We ran rev-vdW-DF2 on Pb$_5$C$_4$Ge (space group R3m, No. 160) and found that its volume is 21 Å³/atom.
When PdNiGe$_2$ (space group P2$_1$/c, No. 14) (biaxially strained by +1.5% in the (001) plane) is calculated with SevenNet-0 (machine-learned potential), the volume is 15 Å³/atom.
When MnFe$_5$Co (space group Cm, No. 8) (biaxially strained by +1% in the (100) plane) is calculated with GGA-PBE, the volume is 12 Å³/atom.
When Sc$_3$Co$_2$Si$_3$ (space group Cmcm, No. 63) (pressure: 2.5 GPa) is calculated with PET-OMAD-S (machine-learned potential), the volume is 15 Å³/atom.